First-principles data

At the r2SCAN+rVV10 level, an unsupported thin film of zincblende GaN (F-43m) cut parallel to (110), 10 cation layers thick (6 H2O adsorbed per side per 57 Å², (2×2) surface unit cell, indices of the 4.5 × 4.5 × 4.5 Å bulk cell) (remark: not checked against measurements) shows an avg. M–NH bond length (surface NH, bound to 3 cations) of 1.93 Å, an average Bader charge per surface NH group with 3 cation neighbors of -1.06 e, a mean net charge (Bader) on surface NH3 with no bonded cation neighbours of 0.04 e, an average metal–NH3 bond length of surface μ_1-NH3 of 2.10 Å, an avg. NH3 Bader charge (at the surface, bound to 1 cation) of 0.11 e and an average bond length of 3-fold coordinated surface O of 1.91 Å.